{"formula": "α-cristobalite SiO2(101) with 4.9 single silanols per nm²", "case": "band of the bend of OH bonded to Hf and Si (one mode per cell) at the reacting site before the step O-HfCl3* + glycol → O-HfCl2(OCH2CH2OH)* + HCl (earlier: HfCl4 binds at O-H and loses Cl as HCl), 1.6 nm² cell", "xc": "rev-vdW-DF2", "remark": "such values missed their lab check in r2SCAN+rVV10", "harmonic frequency ω [cm-1]": 1124}